Calculated properties

compound, symmetry, system, method, remark, result
Co(0001) (clean surface), -, "C atom (in C2H5; bonded to 3 H and C) of the adsorbed product of the step ZnEt* → Zn* + Et* (earlier: ZnEt2 dissociates at its bond to Et), coverage 1.19 per nm²", r²SCAN ΔSCF on r²SCAN+rVV10 geometries, not checked against measurements; the product may have lower forms, "core-level C 1s binding-energy shift (relative to C bonded to 3 H and C in gaseous ZnEt2, after adding the adsorbate-free surface's work function) -0.73 eV; initial-state part of the C 1s shift (relative to C bonded to 3 H and C in gaseous ZnEt2, after adding the adsorbate-free surface's work function) 1.68 eV; final-state (screening) part of the C 1s shift (relative to C bonded to 3 H and C in gaseous ZnEt2, after adding the adsorbate-free surface's work function) -2.41 eV"
InP, -, "defect pair of C substituting for P and a P vacancy defect (C(P)–v(P)), charge +2, atom: C with 4 In at 2.17 to 2.27 Å, part of the defect", HSE06 ΔSCF on r²SCAN geometries, such values missed their lab check; one k-point can split like atoms by about 0.3 eV, core-level C 1s binding-energy shift (relative to C on P's site at charge -1) 0.85 eV
low-cristobalite SiO2 (101) facet terminated by single silanols at 4.9/nm², -, "C atom (in C6H8Ir; bonded to H, 2 C and Ir; one of 4 alike) of the adsorbed product of the step O-H* + Ir(MeCp)(chd) → O-Ir(chd)* + MeCpH (chd = 1,3-cyclohexadiene), coverage 0.61 per nm²", r²SCAN ΔSCF on r²SCAN+rVV10 geometries, not checked against measurements; the product may have lower forms, "core-level C 1s binding-energy shift (relative to C bonded to H, 2 C and Ir in gaseous Ir(MeCp)(chd), a mean over 2 such atoms) 0.73 eV; initial-state part of the C 1s shift (relative to C bonded to H, 2 C and Ir in gaseous Ir(MeCp)(chd), a mean over 2 such atoms) 1.07 eV; final-state (screening) part of the C 1s shift (relative to C bonded to H, 2 C and Ir in gaseous Ir(MeCp)(chd), a mean over 2 such atoms) -0.34 eV"
clean rutile TiO2(110) surface, -, "C atom (in C5HF6O2; bonded to 3 F and C; one of 2 alike) of reacted hexafluoroacetylacetone (enol) (split into C5HF6O2 (on Ti) and H (on O)), coverage 0.87 per nm²", PBEsol ΔSCF on r²SCAN+rVV10 geometries, not checked against measurements; other products may be lower, "core-level C 1s binding-energy shift (relative to C bonded to 3 F and C in gaseous Hhfac, a mean over 2 such atoms) -1.09 eV"
hydroxylated monoclinic HfO2(001) surface (7.6 bridging OH/nm²), -, "C atom (in C9H17N2Zr; bonded to H, 2 C and Zr; one of 5 alike) of the adsorbed product of the step O-H* + ZrCp(NMe2)3 → O-Zr(C5H5)(NMe2)2* + HNMe2, coverage 0.95 per nm²", PBEsol ΔSCF on r²SCAN+rVV10 geometries, not checked against measurements; the product may have lower forms, "core-level C 1s binding-energy shift (relative to C bonded to H, 2 C and Zr in gaseous ZrCp(NMe2)3) -0.08 eV"
bare Cu2O(111), -, "C atom (in C6H16NSi; bonded to 3 H and C; one of 4 alike) of reacted SiH3(NiPr2) (split into C6H16NSi (on Cu and O) and H (on Cu)), coverage 0.81 per nm²", PBEsol ΔSCF on r²SCAN+rVV10 geometries, "not checked against measurements; another termination may be more stable; the surface is metastable, as it has a lower form; includes a rearrangement of the slab; other products may be lower", core-level C 1s binding-energy shift (relative to C bonded to 3 H and C in gaseous SiH3(NiPr2)) -0.30 eV
"Si(100)-(2×1), with one OH and one H on each dimer, and every OH on the same side of the row", -, "C atom (in a molecule with no bond to the surface; bonded to N and 2 C; C-N 1.36 Å, C-C 1.39 to 1.41 Å) of intact adsorbed benzotriazole, coverage 0.85 per nm²", r²SCAN ΔSCF on r²SCAN+rVV10 geometries, "not checked against measurements; the surface is metastable, as it has a lower form", "core-level C 1s binding-energy shift (relative to C bonded to N and 2 C in gaseous benzotriazole, 1.36, 1.39 and 1.41 Å from its heavy neighbours) -0.56 eV; initial-state part of the C 1s shift (relative to C bonded to N and 2 C in gaseous benzotriazole, 1.36, 1.39 and 1.41 Å from its heavy neighbours) 0.62 eV; final-state (screening) part of the C 1s shift (relative to C bonded to N and 2 C in gaseous benzotriazole, 1.36, 1.39 and 1.41 Å from its heavy neighbours) -1.18 eV"
SiO2 on 4H-SiC(1-100), -, C atom (bonded to 4 Si at 1.86 to 2.03 Å; 2.9 Å from the defect's centre; 1.0 Å into the 4H-SiC from the interface) at interstitial H (charge -1; 1.2 Å into the amorphous SiO2 from the interface) in a stack, PBEsol ΔSCF on HSE06 geometries, "atoms' shifts narrowly missed their lab check; one small model of the interface; its carriers may lie in a trap of the stack's own; atoms move off their sites; the H stays a proton, with its electrons on the stack's own atoms", core-level C 1s binding-energy shift (relative to the mean line inside the 4H-SiC without the defect) -0.59 eV; initial-state part of the C 1s shift (relative to the mean line inside the 4H-SiC without the defect) -0.63 eV; final-state (screening) part of the C 1s shift (relative to the mean line inside the 4H-SiC without the defect) 0.04 eV
bare w-ZnO(10-10), -, "C atom (in C5HF6O2; bonded to H and 2 C) of reacted hexafluoroacetylacetone (enol) (split into C5HF6O2 (on Zn) and H (on O)), coverage 0.75 per nm²", r²SCAN ΔSCF on r²SCAN+rVV10 geometries, not checked against measurements; other products may be lower, core-level C 1s binding-energy shift (relative to C bonded to H and 2 C in gaseous Hhfac) -1.88 eV; initial-state part of the C 1s shift (relative to C bonded to H and 2 C in gaseous Hhfac) -0.57 eV; final-state (screening) part of the C 1s shift (relative to C bonded to H and 2 C in gaseous Hhfac) -1.31 eV
4H-SiC, P63mc, "Al on Si's site next to P on C's site, 4H polytype, charge 0, on the C site with 4 Si at 1.89 Å and the Si site with 4 C at 1.88 to 1.89 Å, atom: C with 3 Si at 1.85 Å and 1 Al at 1.94 Å, 1.9 Å from the defect", r²SCAN ΔSCF, such values missed their lab check, core-level C 1s binding-energy shift (relative to the same site in the perfect crystal) -0.68 eV; core-level C 1s binding-energy shift (relative to the mean over C's sites in the perfect crystal) -0.70 eV; initial-state part of the C 1s shift (relative to the same site in the perfect crystal) -0.69 eV; final-state (screening) part of the C 1s shift (relative to the same site in the perfect crystal) 0.01 eV
Rh(111) (clean surface), -, "C atom (in C8H13Pt; bonded to 3 C and Pt) of the adsorbed product of the step Pt(MeCp)Me3 → Pt(MeCp)Me2* + Me*, coverage 1.01 per nm²", RPBE ΔSCF on r²SCAN+rVV10 geometries, "not checked against measurements; the product may have lower forms; a charge-transfer final state, so the main line may lie higher", "core-level C 1s binding-energy shift (relative to C bonded to 3 C and Pt in gaseous Pt(MeCp)Me3, after adding the adsorbate-free surface's work function) -1.52 eV"
gaseous tetrahydrofuran (THF), -, "C atom (bonded to 2 H, O and C; one of 2 alike), isolated molecule", CCSD(T) with a fixed core hole on r²SCAN+rVV10 geometries, -, core-level C 1s binding-energy shift (relative to C bonded to 4 H in gaseous CH4) 1.09 eV
clean (10-10) surface of AlN, -, "C atom (bonded to O and Mo; C-O 1.21 Å, C-Mo 1.95 Å; one of 2 alike) of intact adsorbed Mo(CO)6, coverage 1.08 per nm²", r²SCAN ΔSCF on r²SCAN+rVV10 geometries, not checked against measurements; a bond of the surface opens, core-level C 1s binding-energy shift (relative to C bonded to O and Mo in gaseous hexacarbonylmolybdenum) -2.72 eV; initial-state part of the C 1s shift (relative to C bonded to O and Mo in gaseous hexacarbonylmolybdenum) -0.55 eV; final-state (screening) part of the C 1s shift (relative to C bonded to O and Mo in gaseous hexacarbonylmolybdenum) -2.17 eV
"hydroxylated α-Al2O3(0001), with 5.1 terminal OH and 5.1 bridging OH per nm²", -, "C atom (bonded to 3 H and C; 1.8 Å above the adsorbate-free surface's top heavy atom) of intact adsorbed acetylacetone (enol), coverage 0.73 per nm²", r²SCAN ΔSCF on r²SCAN+rVV10 geometries, not checked against measurements; a bond of the surface opens, "core-level C 1s binding-energy shift (relative to C bonded to 3 H and C in gaseous Hacac, 1.50 Å from its heavy neighbour) 0.46 eV; initial-state part of the C 1s shift (relative to C bonded to 3 H and C in gaseous Hacac, 1.50 Å from its heavy neighbour) 1.35 eV; final-state (screening) part of the C 1s shift (relative to C bonded to 3 H and C in gaseous Hacac, 1.50 Å from its heavy neighbour) -0.89 eV"
clean (100) surface of TiN, -, "C atom (in C2H5; bonded to 2 H and C, and to Ti of the surface) of the adsorbed product of the step AlEt3 → AlEt2* + Et*, coverage 0.86 per nm²", r²SCAN ΔSCF on r²SCAN+rVV10 geometries, not checked against measurements; the product may have lower forms, "core-level C 1s binding-energy shift (relative to C bonded to 3 H and C in gaseous AlEt3, after adding the adsorbate-free surface's work function) -4.32 eV; initial-state part of the C 1s shift (relative to C bonded to 3 H and C in gaseous AlEt3, after adding the adsorbate-free surface's work function) -1.46 eV; final-state (screening) part of the C 1s shift (relative to C bonded to 3 H and C in gaseous AlEt3, after adding the adsorbate-free surface's work function) -2.86 eV"
hydroxylated monoclinic ZrO2(-111) surface (4.5 bridging OH/nm²), -, "C atom (bonded to 3 H and Al; C-Al 1.98 Å) of intact adsorbed AlMe2(OiPr), coverage 0.75 per nm²", r²SCAN ΔSCF on r²SCAN+rVV10 geometries, not checked against measurements; a bond of the surface opens, "core-level C 1s binding-energy shift (relative to C bonded to 3 H and Al in gaseous AlMe2(OiPr), 1.95 Å from its heavy neighbour) -1.71 eV; initial-state part of the C 1s shift (relative to C bonded to 3 H and Al in gaseous AlMe2(OiPr), 1.95 Å from its heavy neighbour) -0.74 eV; final-state (screening) part of the C 1s shift (relative to C bonded to 3 H and Al in gaseous AlMe2(OiPr), 1.95 Å from its heavy neighbour) -0.97 eV"
Cu(111) (clean surface), -, "C atom (in a molecule with no bond to the surface; bonded to 3 H and C) of intact adsorbed Si(nPr)Cl3, coverage 1.14 per nm²", r²SCAN ΔSCF on r²SCAN+rVV10 geometries, "not checked against measurements; at best metastable, as a reacted form is lower", "core-level C 1s binding-energy shift (relative to C bonded to 3 H and C in gaseous Si(nPr)Cl3, after adding the adsorbate-free surface's work function) -1.42 eV; initial-state part of the C 1s shift (relative to C bonded to 3 H and C in gaseous Si(nPr)Cl3, after adding the adsorbate-free surface's work function) 0.41 eV; final-state (screening) part of the C 1s shift (relative to C bonded to 3 H and C in gaseous Si(nPr)Cl3, after adding the adsorbate-free surface's work function) -1.83 eV"
am-InGaZnO4 with a surface OH concentration of 6.9 per nm², -, "C atom (bonded to 3 H and N; C-N 1.46 Å) of intact adsorbed ZrCp(NMe2)3, coverage 0.86 per nm²", r²SCAN ΔSCF on r²SCAN+rVV10 geometries, "not checked against measurements; one small patch, and a learned potential made the glass; the surface is metastable, as it has a lower form; at best metastable, as a reacted form is lower", core-level C 1s binding-energy shift (relative to C bonded to 3 H and N in gaseous ZrCp(NMe2)3) -1.25 eV; initial-state part of the C 1s shift (relative to C bonded to 3 H and N in gaseous ZrCp(NMe2)3) 0.16 eV
"NiSi(010) (clean surface, Pnma indexing, b = shortest axis)", -, "C atom (bonded to 3 H and C; one of 2 alike) of intact adsorbed ZnEt2, coverage 0.44 per nm²", PBEsol ΔSCF on r²SCAN+rVV10 geometries, "not checked against measurements; the thin slab distorts; the surface is metastable, as it has a lower form; at best metastable, as a reacted form is lower", "core-level C 1s binding-energy shift (relative to C bonded to 3 H and C in gaseous ZnEt2, after adding the adsorbate-free surface's work function) -1.60 eV"
clean Ge(100)-p(2×2) surface with asymmetric dimers, -, "C atom (bonded to 3 H and N; one of 8 alike) of intact adsorbed Sn(NMe2)4, coverage 0.78 per nm²", PBEsol ΔSCF on r²SCAN+rVV10 geometries, "not checked against measurements; at best metastable, as a reacted form is lower; less sure, as electrons probably drifted into a level that the hole pulls down", core-level C 1s binding-energy shift (relative to C bonded to 3 H and N in gaseous Sn(NMe2)4) 0.02 eV
bare (111) slab of bixbyite-phase In2O3, -, "C atom (bonded to 3 H and Si; C-Si 1.88 Å; one of 2 alike) of intact adsorbed SiMe3(NMe2), coverage 0.56 per nm²", HSE06 ΔSCF on r²SCAN+rVV10 geometries, not checked against measurements, core-level C 1s binding-energy shift (relative to C bonded to 3 H and Si in gaseous SiMe3(NMe2)) 0.20 eV
"bare cubic TaN(100), distorted", -, "C atom (bonded to 2 H, C and Al) of intact adsorbed AlEt3, coverage 0.65 per nm²", RPBE ΔSCF on r²SCAN+rVV10 geometries, "not checked against measurements; the thin slab distorts; the surface is metastable, as it has a lower form; the slab is probably too thin, so it may be 0.4 eV off; the hole is probably overscreened in this small cell", "core-level C 1s binding-energy shift (relative to C bonded to 2 H, C and Al in gaseous AlEt3, after adding the adsorbate-free surface's work function) -1.58 eV"
bare (0001) face of beta-Si3N4, -, "C atom (bonded to 3 H and Pt; C-Pt 1.99 Å) of intact adsorbed Pt(MeCp)Me3, coverage 0.67 per nm²", r²SCAN ΔSCF on r²SCAN+rVV10 geometries, "not checked against measurements; the surface is metastable, as it has a lower form; partly dissociated, with a bond stretched by over 18%; at best metastable, as a reacted form is lower", core-level C 1s binding-energy shift (relative to C bonded to 3 H and Pt in gaseous Pt(MeCp)Me3) 1.67 eV; initial-state part of the C 1s shift (relative to C bonded to 3 H and Pt in gaseous Pt(MeCp)Me3) 3.04 eV; final-state (screening) part of the C 1s shift (relative to C bonded to 3 H and Pt in gaseous Pt(MeCp)Me3) -1.37 eV
"amorphous Si2N2O surface with NH2, OH and NH densities of 1.7, 3.4 and 3.4 nm⁻², respectively", -, "C atom (bonded to 3 H and C) of intact adsorbed MeCHO, coverage 0.85 per nm²", PBEsol ΔSCF on r²SCAN+rVV10 geometries, "not checked against measurements; one small patch, and a learned potential made the glass; the surface is metastable, as it has a lower form; at best metastable, as a reacted form is lower", core-level C 1s binding-energy shift (relative to C bonded to 3 H and C in gaseous MeCHO) -1.35 eV
"O-precovered Ru(0001) (0.25 ML, hcp sites, 2×2)", -, "C atom (in C2H5Zn; bonded to 3 H and C) of reacted ZnEt2 (split into C2H5Zn (on Ru) and C2H5 (on Ru)), coverage 0.57 per nm²", RPBE ΔSCF on r²SCAN+rVV10 geometries, not checked against measurements; other products may be lower, "core-level C 1s binding-energy shift (relative to C bonded to 3 H and C in gaseous ZnEt2, after adding the adsorbate-free surface's work function) -1.20 eV"
hydroxylated rutile-phase SnO2(110) with 4.7 on-top OH and 4.7 bridging OH per square nanometre, -, "C atom (in C2H6GaO; bonded to 2 H, C and Ga) of the adsorbed product of the step O-GaEt2* + H2O → O-GaEt(OH)* + C2H6 (earlier: GaEt3 binds at O-H and loses Et as C2H6), coverage 0.78 per nm²", PBEsol ΔSCF on r²SCAN+rVV10 geometries, not checked against measurements; the product may have lower forms, "core-level C 1s binding-energy shift (relative to C bonded to 2 H, C and Ga in gaseous GaEt3) -0.26 eV"